DFT results

BaGeSi (space group Pmmm) / r2SCAN meta-GGA / wavelength (dip in reflectance): 740 nm / reflectance (dip in reflectance): 31 %
Ba2PdGa10 (space group I4/mmm) / r2SCAN meta-GGA / wavelength (dip in reflectance): 600 nm / reflectance (dip in reflectance): 56 %